Calculations on Fe₃GaP in #221 with PBE yield a formation enthalpy of 0.22 eV/atom.

With MACE-MPA-0 (machine-learned potential), we obtain for Fe₃NiSi₈ in #47 a formation enthalpy of -0.34 eV/atom.

Calculations on Ni₂PtRuSi₄Zr₂ in #21 with PBEsol (remark: doubtful: it includes the strain energy of another functional's geometry) yield a formation enthalpy of -0.87 eV/atom.

Calculations on Hf3V2Sn3 in P63/mcm with PBE yield a formation enthalpy of -0.25 eV/atom.